Calculated properties

amorphous InGaZnO4 (cooled at 3 K/ps), O atom (bonded to 1 In and 2 Zn; 3.76 Å from the defect) at an O vacancy (charge +2; the missing O was bonded to 1 In, 1 Ga and 2 Zn; nearest metals Zn at 2.1 Å, Zn at 2.3 Å, In at 2.5 Å, Zn at 3.0 Å and Ga at 3.1 Å) by r2SCAN (remark: not checked against measurements; a learned potential made the glass; includes a lasting rearrangement of the glass; without the cell's charged background, about 0.2 eV higher per unit of positive charge; with the core hole its sign may differ) → initial-state O 1s binding-energy shift (relative to its element's mean in the defect-free film) 0.14 eV, initial-state O 1s binding-energy shift (relative to the same atom without the defect) 0.40 eV